{"formula": "Sc4FeIr3", "sg": "I4/mmm, #139", "xc": "r2SCAN+SOC", "m_orb(Fe) for M ∥ c [μ_B]": 0.026}
{"formula": "LiTlMnI4", "sg": "I-4", "xc": "r2SCAN+SOC", "m_orb(I) for M ∥ c [μ_B]": 0.001, "orbital moment per Mn atom (M ∥ a) [μ_B]": 0.018, "orbital moment per I atom (M ∥ a) [μ_B]": 0.002}
{"formula": "barium manganese niobate", "sg": "P-3m1, #164", "xc": "r2SCAN+SOC", "orbital moment per Mn atom (M ∥ a) [μ_B]": 0.003, "local orbital moment on Mn with [−0.10 −0.20 1] as the spin quantisation axis [μ_B]": 0.003}
{"formula": "KCrW2O8", "sg": "P-3m1, #164", "xc": "r2SCAN+SOC", "local orbital moment on Cr with [−0.02 −0.04 1] as the spin quantisation axis [μ_B]": -0.056}
{"formula": "YFe4Sn6", "sg": "I-42m, #121", "xc": "r2SCAN+SOC", "m_orb(Fe) for M ∥ c [μ_B]": 0.063, "orbital moment per Fe atom (M ∥ a) [μ_B]": 0.077}
{"formula": "NbCo2Rh", "sg": "P4/mmm", "xc": "r2SCAN+SOC", "m_orb(Nb) for M ∥ c [μ_B]": -0.004}
{"formula": "Sr2MgIrO6", "sg": "I4/m, #87", "xc": "r2SCAN+SOC", "local orbital moment on Ir with [0.02 0.03 1] as the spin quantisation axis [μ_B]": -0.027, "local orbital moment on Ir with [1 −0.90 0.01] as the spin quantisation axis [μ_B]": -0.030}
{"formula": "Fe2SnBr8", "sg": "C2/m, #12", "xc": "r2SCAN+SOC", "local orbital moment on Fe with [0.11 0 1] as the spin quantisation axis [μ_B]": 0.073, "Fe orbital moment for magnetization along the b axis [μ_B]": 0.071}
{"formula": "MnNi2Pt", "sg": "I-4m2, #119", "xc": "r2SCAN+SOC", "m_orb(Mn) for M ∥ c [μ_B]": 0.030, "orbital magnetic moment of manganese with spins along [110] [μ_B]": 0.034}
{"formula": "CrTiSe4", "sg": "P2/m, #10", "xc": "r2SCAN+SOC", "Cr orbital moment for magnetization along the b axis [μ_B]": -0.002, "Ti orbital moment for magnetization along the b axis [μ_B]": 0.003, "local orbital moment on Cr with [1 0 0.87] as the spin quantisation axis [μ_B]": -0.003, "local orbital moment on Ti with [1 0 0.87] as the spin quantisation axis [μ_B]": 0.002}
{"formula": "ZrMnSb2", "sg": "P-3m1, #164", "xc": "r2SCAN+SOC", "m_orb(Zr) for M ∥ c [μ_B]": -0.019, "m_orb(Mn) for M ∥ c [μ_B]": 0.023, "m_orb(Sb) for M ∥ c [μ_B]": 0.007, "orbital moment per Zr atom (M ∥ a) [μ_B]": -0.012, "orbital moment per Mn atom (M ∥ a) [μ_B]": 0.036, "orbital moment per Sb atom (M ∥ a) [μ_B]": 0.009}
{"formula": "Ti2Co2Pt", "sg": "P4/mbm, #127", "xc": "r2SCAN+SOC", "m_orb(Co) for M ∥ c [μ_B]": 0.038}